Computed values

Ca3Sr3As4P2 (P-62m) by r²SCAN -> elastic constant C44 28.81 GPa, Poisson's ratio (Hill average) 0.247, longitudinal speed of sound in a polycrystal 4.858 km/s, transverse speed of sound in a polycrystal 2.816 km/s, elastic Debye temperature 306.9 K
Al2AsGa3P4 (Imm2) by GGA-PBEsol -> bulk modulus 82 GPa